Computed values

- initially clean amorphous InGaZnO4 with 1.7 O atoms per nm² each replaced by 2 F, reaction O(surface) + 2 HF(g) → 2 F(surface) + H2O(g), 1.16 nm² surface cell: r2SCAN+rVV10 (remark: not checked against measurements; one patch of a glass that a learned potential made) mean energy change of the reaction on going from zero to this coverage -2.13 eV, mean ΔE_rxn from 0.9 nm⁻² up to this coverage -2.06 eV
- α-quartz SiO2, pair made of interstitial O and interstitial O, charge +1, spin 1/2, about C2 symmetry, nucleus: Si with 4 O at 1.60 to 1.62 Å, 3.59 Å from the atom with the most spin, mean of 2 alike: HSE (remark: the isotropic part lacks core polarization) isotropic ²⁹Si hyperfine parameter A_iso 0.28 MHz, silicon-29 dipolar hyperfine coupling constant (A∥ − A_iso)/2 -0.30 MHz